DFT results

Within r2SCAN, MgH2 in Pbca is found to have a m*h,a of 0.45 m0, a mh* (∥ c) of 0.55 m0 and a hole effective mass along the b axis of 13 m0. Within r2SCAN, HgB12H12 in C2/c is found to have a b-axis electron effective mass of 0.83 m0, an effective electron mass at 8° to the a direction of 2.6 m0 and an electron effective mass at 8° from the normal to the ab plane of 5.4 m0. Mg3Rh2Ga4 in C2/m was studied in r2SCAN, where its interband imaginary permittivity ε″ at 0.5 eV equals 42, its interband imaginary permittivity ε″ at 0.75 eV equals 19, its interband imaginary permittivity ε″ at 1 eV equals 21, its interband imaginary permittivity ε″ at 1.25 eV equals 19, its interband imaginary permittivity ε″ at 1.5 eV equals 16 and its interband imaginary permittivity ε″ at 2 eV equals 13. Within r2SCAN, BaPtIn2Ge in I4mm is found to have an E_form of -0.73 eV/atom. La2B3Cl in P-6m2 was studied in r2SCAN, where its interband imaginary permittivity ε″ at 0.5 eV equals 20, its interband imaginary permittivity ε″ at 0.75 eV equals 22, its interband imaginary permittivity ε″ at 1 eV equals 22, its interband imaginary permittivity ε″ at 1.25 eV equals 15, its interband imaginary permittivity ε″ at 1.5 eV equals 11 and its interband imaginary permittivity ε″ at 2 eV equals 14. Within r²SCAN+rVV10, NH4SnBr3 in R3 is found to have an effective mass of holes in the a–b plane of 0.36 m0 and a mh* (∥ c) of 0.21 m0. Within r²SCAN+rVV10 shifted to the HSE06 gap, SnGe3Se4 in Pmn21 is found to have an a-axis refractive index at 589 nm of 3.01, a refractive index nb at 589 nm of 2.95 and a refractive index for 589 nm light polarised parallel to the c-axis of 4.28. RbAgHfS3 in P21/m was studied in HSE06, where its computed bandgap energy equals 1.84 eV.